{"formula": "rock-salt titanium nitride(110) surface", "case": "9.0 Å film", "xc": "WC", "near-Fermi-level density of states (DOS, window half-width ≈ 0.2 eV) [states/eV per atom]": 0.397}
{"formula": "orthorhombic C₃Si", "sg": "Fmm2, No. 42", "xc": "PET-OMat-S (machine-learned potential)", "largest normal-mode wavenumber at the simulation cell's Brillouin-zone center [cm^-1]": 1050, "enthalpy of mixing ΔH_mix with respect to pure I4/mmm silicon and I4/mmm carbon [meV/atom]": 305.1}
{"formula": "orthorhombic thallium indium disulfide (TlInS₂)", "sg": "I222, No. 23", "xc": "PBEsol", "remark": "doubtful: the cell and its end members may not have kept one structure", "TlS–InS mixing energy (I4/mcm endmembers as reference) [meV/atom]": 1.172}
{"formula": "triclinic CN₂Zr₃", "sg": "P1̄, No. 2", "case": "neutral point defect Nᵢ, 24-atom cell, from the pure elements", "xc": "r2SCAN", "remark": "doubtful: it includes the strain energy of another functional's geometry", "formation enthalpy [eV]": 2.3}
{"formula": "orthorhombic Ge₂PtZr", "sg": "Pmn2₁, No. 31", "xc": "r2SCAN", "near-Fermi-level density of states (DOS, window half-width ≈ 0.2 eV) [states/eV per atom]": 0.359}
{"formula": "WSi2", "case": "(0001) film, about 9 Å thick, with Sn for the outermost Si", "xc": "r2SCAN", "work function Φ [eV]": 3.6}
{"formula": "tetragonal MoO₆W", "sg": "P4mm, No. 99", "xc": "PBE", "computed gap between the highest occupied and lowest unoccupied levels [eV]": 0.077}
{"formula": "chalcopyrite cadmium germanium arsenide", "observed": "formation enthalpy = -64.8 kJ/mol", "xc": "PBE", "ΔEf [eV per atom]": -0.1}
{"formula": "WHfSe2Te2", "sg": "P-6m2", "case": "Bi substituting for Te, 1 in 8", "xc": "r²SCAN+D3(BJ)", "remark": "doubtful: the cell's symmetry or starting geometry may have kept it from a lower structure", "substitution energy [eV]": 1.0}
{"formula": "Sn2GeSi", "sg": "R-3m", "xc": "PET-OMAD-S (machine-learned potential)", "ΔEf [eV per atom]": 0.1}
{"formula": "rhombohedral CdHgTe₂(112̄0) surface", "sg": "R3m, No. 160", "case": "9.2 Å film", "xc": "WC", "remark": "doubtful: it includes the strain energy of another functional's geometry", "surface energy [J/m^2]": 0.3}
{"formula": "monoclinic Al₄Ni₃(001) surface", "sg": "C2/m, No. 12", "case": "13.7 Å film", "xc": "AM05", "computed bandgap [eV]": 0.0}
{"formula": "zinc-blende InP", "sg": "F-43m", "case": "(110) surface, 4.2 Å film", "xc": "PBEsol", "average nearest-neighbor distance [Å]": 2.481, "z_max − z_min of the slab's atomic positions [Å]": 2.560, "minimum interatomic distance [Å]": 2.481}
{"formula": "rhombohedral antimony tribromide (SbBr₃)", "sg": "R3̄, No. 148", "xc": "PBE0@PBE", "computed bandgap [eV]": 4.1}
{"formula": "triclinic As₃Ga₆N₂P", "sg": "P1, No. 1", "xc": "LDA", "average volume per atom [Å³ per atom]": 17}
{"formula": "triclinic Al₅As₂Ga₂InP₆", "sg": "P1, No. 1", "case": "neutral point defect Cuᵢ, 32-atom cell", "xc": "r2SCAN", "maximum host-atom displacement [Å]": 0.116}